Computed values

Compound; Symmetry; Theory; Remark; Electronic density of states near the Fermi level (within about 0.4 eV) [states/eV per atom]; DOS spin polarization near EF [%]; Maximum local spin moment [Bohr magnetons]
Co3Cu2; Cm; HSE06 hybrid DFT; doubtful: the run may have ended in a false, metastable or unconverged electronic or spin state; 0.296; -31.76; 2.110